First-principles data

Sn₂NiLa₆(111) surface (space group Fm3̄m, cubic), 17.6 Å film
functional: HSE06 hybrid DFT
work function: 2.69 eV

BiSnAu₂(001) surface (space group Pmmn, orthorhombic), 7.8 Å film
functional: DFT (PBEsol)
work function: 4.34 eV

Hf2Zr2TiN5 (space group I4mm), (110) surface, 4.5 Å film
functional: r2SCAN meta-GGA
work function: 2.70 eV

Sc3RuAl3Sn2 (space group P-62m), (10-10) surface, 6.0 Å film
functional: HSE06 hybrid DFT
work function: 3.98 eV

Ni₃Ir(110) surface (space group P4/mmm, tetragonal), 11.0 Å film
functional: r2SCAN meta-GGA
work function: 5.09 eV

Sr2AuSb (space group Fm-3m), (110) surface, 8.2 Å film
functional: DFT (PBEsol)
work function: 3.27 eV

ZrPd2Al5 (space group I4/mmm), (100) surface, 6.1 Å film
functional: r2SCAN+D3(BJ)-ATM
work function: 4.55 eV

PtAg (space group R-3m), (10-11) surface, 7.2 Å film
functional: r2SCAN meta-GGA
work function: 4.85 eV

La3CoAl3Sn2 (space group P-62m), (10-10) surface, 12.8 Å film
functional: HSE06 hybrid DFT
work function: 3.11 eV

Al₈In(100) surface (space group I4/mmm, tetragonal), 17.6 Å film
functional: DFT-LDA
work function: 4.17 eV

Pt₄Fe(100) surface (space group I4/m, tetragonal), 12.2 Å film
functional: HSE06 hybrid DFT
work function: 5.08 eV

Ti3W2Zn (space group P4/mmm), (110) surface, 6.7 Å film
functional: WC
work function: 4.14 eV